DFT results

tetragonal MgTiCu4In2 (P4/mmm, #123), palladium substitutional on copper, site fraction 1/16 by DFT (r2SCAN) => substitution energy E_sub -1.09 eV
trigonal GST147, titanium substitutional on germanium, site fraction 1/4 by rVV10 (remark: doubtful) => substitution energy E_sub -0.29 eV